First-principles data

We ran PBEsol on a (110) film of ZnSnSb2 (about 9 Å thick) and found that its ionisation energy is 4.51 eV.
When W2Se3Te in P-3m1, no. 164 is calculated with vdW-DF-cx, the calculated widest gap in the density of states around EF is 0.424 eV and the calculated occupied-unoccupied gap is 0.424 eV.